With HSE06-D3(BJ)//r²SCAN+rVV10, we obtain for the etch step (*O)SiF3 + H2O(g) → *OH + SiF3(OH)(g) (H2O breaking the last Si-O back bond; once the site has reacted with 2 HF) on amorphous SiO2 with a surface F coverage of 4.1 nm⁻² (reaction site: Si, initial bonds to F: 1.56, 1.57 and 1.57 Å, to O: 1.60 Å, bond broken: 1.60 Å, cell area: 1.45 nm²) (remark: r2SCAN+rVV10 missed its lab check on barriers; one patch of a glass that a learned potential made; one site of one small amorphous model; the surface is metastable, as it has a lower form) a reaction barrier measured from the adsorbed initial state of 1.25 eV, a barrier height relative to the separated reactants of 0.69 eV and a reverse activation barrier with respect to the adsorbed final state of 0.93 eV.